compound, case, method, remark, result
amorphous SiO2 with 4.1 OH per 100 Å² of surface, "reaction O-H* + LaCp3 → O-La(C5H5)2* + CpH (LaCp3 = tris(cyclopentadienyl)lanthanum) at a full inhibitor layer of (dimethylamino)trimethylsilane (bound by SiMe3(NMe2) + H* → SiC3H9* + C2H7N; 2.8 per nm²), 1.45 nm² cell, gas at 10 Pa", transition-state theory on r2SCAN+rVV10, not checked against measurements; a spectator ligand has slipped on or left its metal; one patch of a glass that a learned potential made; the slab has a lower form; with estimated vibrations, "log10 of the attempt frequency for reaction from the adsorbed state in s⁻¹ at 250 °C 12.1; lg(k/s⁻¹) for the reaction starting from the adsorbed state, 250 °C -15.5"
a-Si3N4 with 4.3 NH2/nm² and 4.3 NH/nm², "reaction C4H7O2* + H2O → nPrCOOH + OH* at a full inhibitor layer of butanoic acid (bound by nPrCOOH + NH2* → C4H7O2* + NH3; 4.3 per nm²), 1.16 nm² cell, gas at 10 Pa", transition-state theory on r2SCAN+rVV10, this method missed its lab check on layers' densities and losses; a higher saddle may lie on the way; a lower path may exist; an unconfirmed saddle; its edge-sharing tetrahedra may be unusually reactive; one patch of a glass that a learned potential made; the slab has a lower form; with estimated vibrations, "activation energy of the reaction from the adsorbed state, from the local Arrhenius slope at 250 °C 0.99 eV; log10 of the attempt frequency for reaction from the adsorbed state in s⁻¹ at 250 °C 14.7; lg(k/s⁻¹) for the reaction starting from the adsorbed state, 250 °C 5.2; base-10 logarithm of the reverse rate coefficient in s⁻¹ at 250 °C 7.1; log10 of the reactive sticking probability at 250 °C -5.1"
clean Mo(110) surface, "MoCl5 adsorbed on a full inhibitor layer of octylphosphonic acid (bound by OctPO3H2 → PC8H18O3* + ½ H2; 5.9 per nm²), 1.54 nm² cell, gas at 10 Pa", transition-state theory on r2SCAN+rVV10, "not checked against measurements; the adsorbed precursor is ionized, so this holds only at about one per cell; with estimated vibrations", "log10 θ_mol,eq (fractional, non-reactive) at 400 °C -4.4"
clean Cu(100) surface, "reaction MoCl5 → MoCl4* + Cl* at a full inhibitor layer of aniline (bound by aniline → C6H6N* + ½ H2; 3.9 per nm²), 1.01 nm² cell", optB88-vdW//r2SCAN+rVV10, "not checked against measurements; the inhibitors move aside, over an unknown barrier; the top may be a constrained point on the way into the layer", "transition-state level, with the zero of energy at the separated reactants 0.32 eV; inhibitor-induced shift in transition-state energy (inhibited minus uninhibited surface, each at its best site) 3.33 eV"
bare Ru(0001), "reaction CCTBA → C12H9Co2O6* + H* (by C-H scission; CCTBA = dicobalt hexacarbonyl tert-butylacetylene) at a full inhibitor layer of aniline (bound by aniline → C6H6N* + ½ H2; 1.9 per nm²), 1.57 nm² cell", r2SCAN+rVV10, "other bonds change too; the inhibitors move aside, over an unknown barrier", reacting C–H bond distance at the saddle point 1.42 Å; reacting H–Ru bond distance at the saddle point 1.65 Å; reacting C–Ru bond distance at the saddle point 2.17 Å
clean W(110) surface, "reaction Hf(MeCp)2Me2 → C14H19Hf* + H* (by C-H scission; Hf(MeCp)2Me2 = dimethylbis(methylcyclopentadienyl)hafnium) at a full inhibitor layer of aniline (bound by aniline → C6H6N* + ½ H2; 2.7 per nm²), less one molecule per cell,, 1.48 nm² cell, gas at 10 Pa", transition-state theory on r2SCAN+rVV10, not checked against measurements; with estimated vibrations, "activation energy of the reaction from the adsorbed state, from the local Arrhenius slope at 250 °C 0.15 eV; log10 of the attempt frequency for reaction from the adsorbed state in s⁻¹ at 250 °C 11.3; lg(k/s⁻¹) for the reaction starting from the adsorbed state, 250 °C 9.9; base-10 logarithm of the reverse rate coefficient in s⁻¹ at 250 °C 2.7; log10 of the reactive sticking probability at 250 °C 0.0"
amorphous HfO2 with 6.7 OH per nm², "reaction O-H* + Hf(NMe2)4 → O-Hf(NMe2)3* + HNMe2 (Hf(NMe2)4 = tetrakis(dimethylamido)hafnium) at a full inhibitor layer of HCOOH (bound by HCOOH + OH* → CHO2* + H2O; 6.7 per nm²), less one molecule per cell,, 1.19 nm² cell, gas at 10 Pa", transition-state theory on HSE06-D3(BJ)//r2SCAN+rVV10, "not checked against measurements; a lower path may exist; an unconfirmed saddle; one patch of a glass that a learned potential made; other bonds change too; the inhibitors move aside, over an unknown barrier; with estimated vibrations", "log10 of the net rate per site in s⁻¹ at 150 °C, ignoring competing reactions 3.8; log10 of the net rate per site in s⁻¹ at 250 °C, ignoring competing reactions 2.0; log10 of the net rate per site in s⁻¹ at 350 °C, ignoring competing reactions 0.6"
bare TiN(100), "reaction [C4H9S]* + WF6 → F* + [C4H9S]WF5 at a full inhibitor layer of butanethiol (bound by BuSH → C4H9S* + ½ H2; 5.6 per nm²), less one molecule per cell,, 1.78 nm² cell, gas at 10 Pa", transition-state theory on r2SCAN+rVV10, "not checked against measurements; from a constrained structure, not a true saddle; the reference layer relaxed to a lower form; the top may be a constrained point on the way into the layer; with estimated vibrations", "activation energy of the reaction from the adsorbed state, from the local Arrhenius slope at 400 °C 0.62 eV; lg(k/s⁻¹) for the reaction starting from the adsorbed state, 400 °C 6.2; log10 of the reactive sticking probability at 400 °C -5.8"
OH-terminated wurtzite ZnO(0001) with a bridging hydroxyl density of 5.6 nm⁻², "reaction [C4H9S]* + MoO2Cl2 → Cl* + [C4H9S]MoO2Cl at a full inhibitor layer of butanethiol (bound by BuSH + OH* → C4H9S* + H2O; 5.5 per nm²), less one molecule per cell,, 1.44 nm² cell, gas at 10 Pa", transition-state theory on optB88-vdW//r2SCAN+rVV10, "not checked against measurements; from a constrained structure, not a true saddle; the polar slab has an unscreened field; the top may be a constrained point on the way into the layer; with estimated vibrations", "activation energy of the reaction from the adsorbed state, from the local Arrhenius slope at 400 °C 0.77 eV; lg(k/s⁻¹) for the reaction starting from the adsorbed state, 400 °C 5.3; log10 of the reactive sticking probability at 400 °C -8.4"
"(0001) surface of wurtzite CoO bearing 5.7 bridging OH groups per square nanometre, representing cobalt native oxide", "H2O adsorbed on a full inhibitor layer of 3-hexyne (bound by hexyne + H* → C6H11*; 2.8 per nm²), 1.40 nm² cell", transition-state theory on HSE06-D3(BJ)//r2SCAN+rVV10, r2SCAN+rVV10 missed its lab check on layers' densities and losses; includes a rearrangement of the surface, Arrhenius activation energy of molecular desorption at 250 °C 0.71 eV; common logarithm of k_des in s⁻¹ for the molecularly adsorbed species leaving intact at 150 °C 8.7; common logarithm of k_des in s⁻¹ for the molecularly adsorbed species leaving intact at 250 °C 10.3; common logarithm of k_des in s⁻¹ for the molecularly adsorbed species leaving intact at 350 °C 11.4; common logarithm of k_des in s⁻¹ for the molecularly adsorbed species leaving intact at 450 °C 12.2
"H/Co(0001) (θ = 1 ML, fcc hollows)", "Mo(CO)6 adsorbed, 0.84 nm² cell", optB88-vdW//r2SCAN+rVV10, not checked against measurements, molecular adsorption energy (negative if bound) -0.52 eV
bare NiAl(110), "tricarbonyl(2,3-dimethylbutadiene)ruthenium adsorbed, 0.92 nm² cell", rev-vdW-DF2//r2SCAN+rVV10, not checked against measurements; the adsorbed molecule has a nearly broken bond, molecular adsorption energy (negative if bound) -1.22 eV
Si(110) slab with one H adsorbed on each Si atom of the top layer, "(cyclopentadienyl)tris(dimethylamido)hafnium adsorbed, 1.25 nm² cell", transition-state theory on ωB97M-V//r2SCAN+rVV10, not checked against measurements, common logarithm of k_des in s⁻¹ for the molecularly adsorbed species leaving intact at 150 °C 11.4; common logarithm of k_des in s⁻¹ for the molecularly adsorbed species leaving intact at 250 °C 12.9
"hydroxylated hexagonal La2O3(0001), with 10.0 OH per nm²", "reaction [C6H6N]* + HfCl4 → Cl* + [C6H6N]HfCl3 at a full inhibitor layer of aniline (bound by aniline + OH* → C6H6N* + H2O; 3.3 per nm²), less one molecule per cell,, 1.20 nm² cell", optB88-vdW//r2SCAN+rVV10, "not checked against measurements; in the adsorbed product the ligand only bridges to the surface; the slab has a lower form; the surface has many forms, and lower ones may exist", "final-state energy with products adsorbed, relative to reactants at infinite separation -1.57 eV"
"MoO2(acac)2-exposed amorphous TiO2 (4.1 OH·nm⁻²) carrying O-MoO2(acac)* from reaction with O-H*, with Hacac released", "reaction MoO2(acac)* + H2 → (MoO2(acac)·H2)* (with its H-H bond parted), 1.46 nm² cell", r2SCAN+rVV10, not checked against measurements; a structure isn't fully relaxed; one patch of a glass that a learned potential made; the precursor's own reaction is doubtful, "E(adsorbed products) − E(separated reactants), with the surface annealed -0.17 eV"
"hydroxylated monoclinic ZrO2(-111), with 4.5 bridging OH per nm², carrying the product of O-H* + Ru(cymene)(chd) → O-Ru(cymene)(chd·H)*", "reaction Ru(cymene)(chd·H)* + H2 → RuH(cymene)* + chd·H2, 1.33 nm² cell, gas at 10 Pa", transition-state theory on r2SCAN+rVV10, not checked against measurements, "Arrhenius desorption energy E_des of the gaseous product, T = 250 °C 1.04 eV; log10(ν_des / s⁻¹) of the gaseous product at 250 °C 18.1; lg(k_des/s⁻¹) for gaseous product desorption, T = 250 °C 8.1"
amorphous Ta2O5 surface with 4.7 OH groups per nm² after bis(tert-butylimido)bis(dimethylamido)molybdenum reacts with O-H* to form O-Mo(NtBu)2(NMe2)* and release dimethylamine, "reaction Mo(NtBu)2(NMe2)* + H2 → MoH(NtBu)2* + HNMe2, 1.27 nm² cell, gas at 10 Pa", transition-state theory on HSE06-D3(BJ)//r2SCAN+rVV10, not checked against measurements; one patch of a glass that a learned potential made; the reference surface relaxed to a lower form; the slab has a lower form, "log10 of the net rate per site in s⁻¹ at 150 °C, ignoring competing reactions -10.3; log10 of the net rate per site in s⁻¹ at 250 °C, ignoring competing reactions -7.9; log10 of the net rate per site in s⁻¹ at 350 °C, ignoring competing reactions -6.2; log10 of the net rate per site in s⁻¹ at 450 °C, ignoring competing reactions -5.0"
amorphous RuO2 film on Ru(0001) bearing 3.8 OH/nm² (model of the native oxide on Ru), "full inhibitor layer of butylphosphonic acid (bound by BuPO3H2 + OH* → PC4H10O3* + H2O), 1.57 nm² cell, 3.8 molecules per nm²", r2SCAN+rVV10, this method missed its lab check on layers' densities and losses; one patch of a glass that a learned potential made; sensitive to the site, mean ΔE_rxn per molecule -1.15 eV
dimerized Si(100) (2×1) with one Si-Cl bond on every dimer atom vs. a-SiO2 with [OH] = 4.1 nm⁻², "initial uptake of tricarbonyl(trimethylenemethane)ruthenium with no inhibitor, precursor at 10 Pa", transition-state theory on HSE06-D3(BJ)//r2SCAN+rVV10 (no better than guessing on published processes), "r2SCAN+rVV10 missed its lab check on sticking probabilities; first steps on ideal surfaces, not a film's selectivity; one patch of a glass that a learned potential made; the reference surface relaxed to a lower form; the slab has a lower form; this approach missed its lab check on selectivity", log10 uptake rate ratio (Cl-terminated Si/SiO2) at 150 °C -15.3